With DFT-PBEsol, we obtain for the (110) surface of TaNO in C2/m (7.4 Å film) a surface energy of 0.89 J m-2.
With DFT (LDA), we obtain for a (11-20) slab of Pb2STe in R-3m, rhombohedral (6.5 Å thick film) (remark: doubtful: it includes the strain energy of another functional's geometry) a surface energy of 0.67 J m-2.
With DFT-PBE, we obtain for a (0001) slab of hexagonal LaCl3 (8.8 Å thick film) a surface energy of 0.27 J m-2.
In the lab, Al (Fm-3m) shows a mean surface energy of 0.98 J/m² (solid-vapor surface). With WC, we obtain for a (0001) slab of dhcp Al (4.7 Å thick film) (remark: doubtful: it includes the strain energy of another functional's geometry) a surface energy of 0.89 J m-2.
With DFT-PBE, we obtain for a (1 0 0) slab of polar orthorhombic HfO2 in Pca2_1, orthorhombic (7.8 Å thick film) (remark: doubtful: it includes the strain energy of another functional's geometry) a surface energy of 1.18 J m-2.
Calculations on a (0 1 0) slab of PtPdSi2 in Pmn2_1, orthorhombic (16.6 Å thick film) with DFT-PBEsol yield a surface energy of 1.81 J m-2.
With PET-OMAD-S (machine-learned potential), we obtain for a (1 1 0) slab of RuIrSi2 in P4/mmm, tetragonal (19.0 Å thick film) a surface energy of 0.95 J m-2.
Calculations on a (0 1 0) slab of Mg2Zn2STe3 in Cm, monoclinic (8.5 Å thick film) with DFT-PBEsol yield a surface energy of 0.29 J m-2.
Calculations on a (11-20) slab of AlN (9.4 Å thick film) with DFT-PBE yield a surface energy of 2.22 J m-2.
With PET-OMat-S (machine-learned potential), we obtain for the (11-20) surface of Hf4Al2CN in P-3m1 (4.8 Å film) a surface energy of 2.05 J m-2.
With DFT (LDA), we obtain for a (11-20) slab of Pb3C2Ge in P3m1, trigonal (4.0 Å thick film) (remark: doubtful: it includes the strain energy of another functional's geometry) a surface energy of 0.69 J m-2.
With DFT-PBE, we obtain for a (11-20) slab of In2AlP2As in P3m1, trigonal (6.2 Å thick film) a surface energy of 0.65 J m-2.